First-principles data

| formula | space group | system | method | S (undoped, T = 600 K) [uV/K] |
|---|---|---|---|---|
| SrCuSb | P63/mmc | temperature: 600, bands: hse06 | Boltzmann transport at a constant relaxation time (r2SCAN's bands fitted to HSE06's, with spin-orbit coupling) | 94 |